The recoil ejection of HfF5 from the surface of F-modified a-HfO₂ (O → 2 F, 7.5 per nm²), initially bare (outward normal recoil on the HfF₅ moiety as a whole, bridging ligands shared with neighbours included, surface coordination 2 Hf-F/4 F-Hf, Hf 1.82 Å down from the highest atom, 1.19 nm² surface cell, 0 K, 16.5 eV, one trajectory) was studied in r²SCAN molecular dynamics (remark: may be off, as the trajectory didn't conserve energy well; a learned potential made the glass), where its local moment μ(HfF₅) (within atomic spheres, t = 144.4 fs) equals 0.00 μ_B, its local moment μ(HfF₅) (within atomic spheres, t = 170.65 fs) equals 0.00 μ_B, its local moment μ(HfF₅) (within atomic spheres, t = 196.11 fs) equals 0.00 μ_B and its local moment μ(HfF₅) (within atomic spheres, t = 224.36 fs) equals 0.00 μ_B.